PBE predicts that BaGeF6 (space group R-3m) (+2.4% biaxial strain in the (0001) plane) has an energy relative to the unstrained cell of 4.139 meV/atom and a mean in-plane stress, positive in tension of 1.805 GPa. TPSS predicts that In3PAsSb (space group Imm2) (+1.5% biaxial strain in the (001) plane, other dimensions held) has an energy relative to the unstrained cell of 3.685 meV/atom and a mean in-plane stress, positive in tension of 1.525 GPa. PBE predicts that K4NaAgCl6 (space group Cmmm) (+3.38% shear strain between [010] and [001]) has an energy relative to the unstrained cell of 0.737 meV/atom and a shear stress of 0.240 GPa. PET-OMAD-S (machine-learned potential) gives Pb2HfNbO6 (space group P4/mmm) (+2.4% biaxial strain in the (110) plane) an energy relative to the unstrained cell of 16.16 meV/atom and a mean in-plane stress, positive in tension of 7.613 GPa. PET-OMat-S+D3(BJ) (machine-learned potential) gives Ga3PAs2 (space group Cc) (+1.5% biaxial strain in the (010) plane) an energy relative to the unstrained cell of 4.694 meV/atom and a mean in-plane stress, positive in tension of 2.217 GPa. PET-OMat-S (machine-learned potential) gives GeSi₂O₆ (space group C222) (+2% biaxial strain in (100), no Poisson relaxation) an energy relative to the unstrained cell of 9.282 meV/atom and a mean in-plane stress, positive in tension of 4.850 GPa. PET-OMat-S (machine-learned potential) predicts that CuAu-ordered In₀.₅Ga₀.₅P (-0.75% strain applied along the [110] axis) has an energy relative to the unstrained cell of 0.247 meV/atom and a uniaxial stress, positive in tension of -0.467 GPa. MACE-MPA-0 (machine-learned potential) gives W₂MoSi₆ (space group Fmmm) (+1.5% strain applied along the [001] axis) an energy relative to the unstrained cell of 5.084 meV/atom and a uniaxial stress, positive in tension of 7.987 GPa. r2SCAN predicts that In₂GeSiO₇ (space group Cm) (under biaxial strain of +3% in the (001) plane) has an energy relative to the unstrained cell of 11.99 meV/atom and a mean in-plane stress, positive in tension of 5.355 GPa. SevenNet-l3i5 (machine-learned potential) gives ZnAl₆SnN₈ (space group Pm) ([010] axis strained by -4.5%, remaining dimensions unchanged) an energy relative to the unstrained cell of 23.73 meV/atom and a uniaxial stress, positive in tension of -15.44 GPa. PBEsol predicts that ordered W₀.₅Mo₀.₅ (space group Cmmm) (+1% strain applied along the [001] axis) (remark: doubtful) has an energy relative to the unstrained cell of 1.425 meV/atom. MACE-MPA-0 (machine-learned potential) gives zincite (zinc(II) oxide) (under biaxial strain of -0.75% in the (0001) plane) an energy relative to the unstrained cell of 0.945 meV/atom and a mean in-plane stress, positive in tension of -1.640 GPa. LDA predicts that an ultrathin sheet of carbon (C) (uniaxial strain εyy = +0.75%, y in-plane and ⊥ shortest lattice vector) has an energy relative to the unstrained cell of 1.121 meV/atom and a uniaxial stress, positive in tension of 2.629 N/m. PET-OMat-S (machine-learned potential) gives PtFeNi₆ (space group Fm3̄m) (under biaxial strain of -0.75% in the (001) plane) an energy relative to the unstrained cell of 1.051 meV/atom and a mean in-plane stress, positive in tension of -1.953 GPa. PET-MAD-S 1.6+D3(BJ) (machine-learned potential) gives trigonal elemental selenium (+3% strain applied along the [112̄0] axis) (remark: doubtful: it relaxed to a cell whose proportions differ from the given one's by over 8%) an energy relative to the unstrained cell of 0.544 meV/atom and a uniaxial stress, positive in tension of 0.181 GPa. PET-OMAD-S (machine-learned potential) predicts that Ag2CuSn (space group Pmm2) (+2% biaxial strain in the (010) plane) has an energy relative to the unstrained cell of 4.941 meV/atom and a mean in-plane stress, positive in tension of 2.318 GPa. CHGNet 0.3.0 (machine-learned potential) predicts that rhenium ditelluride (ReTe₂) (space group Pa3̄) (under biaxial strain of +0.8% in the (110) plane) has an energy relative to the unstrained cell of 1.417 meV/atom and a mean in-plane stress, positive in tension of 1.230 GPa. PBE gives ordered In₀.₅Ga₀.₅AlO₃ (space group R3) (under biaxial strain of -2% in the (101̄0) plane) an energy relative to the unstrained cell of 9.317 meV/atom and a mean in-plane stress, positive in tension of -7.214 GPa. MACE-MPA-0 (machine-learned potential) gives Mg2ZrO4 (space group Imma) (+2% uniaxial strain along [010]) an energy relative to the unstrained cell of 3.260 meV/atom and a uniaxial stress, positive in tension of 4.239 GPa. Stillinger-Weber (force field) gives wurtzite cadmium(II) sulfide (under biaxial strain of -2.4% in the (112̄0) plane) an energy relative to the unstrained cell of 12.24 meV/atom and a mean in-plane stress, positive in tension of -3.361 GPa. SevenNet-0 (machine-learned potential) gives silver tantalate (AgTaO₃) (space group R3̄c) (+1.5% strain applied along the [11̄00] axis) an energy relative to the unstrained cell of 1.366 meV/atom and a uniaxial stress, positive in tension of 2.338 GPa. CHGNet 0.3.0 (machine-learned potential) gives Zr2Fe3Ge (space group P63/mmc) (-2.4% biaxial strain in the (0001) plane) an energy relative to the unstrained cell of 9.125 meV/atom and a mean in-plane stress, positive in tension of -4.469 GPa. PBEsol gives ordered Ba₀.₅Sr₀.₅HfO₃ (space group P4/mmm) (+1.2% strain applied along the [001] axis) an energy relative to the unstrained cell of 1.877 meV/atom and a uniaxial stress, positive in tension of 3.722 GPa. PBEsol gives CsCl-type AgZn (under biaxial strain of -2.25% in the (001) plane) (remark: doubtful) an energy relative to the unstrained cell of 2.577 meV/atom.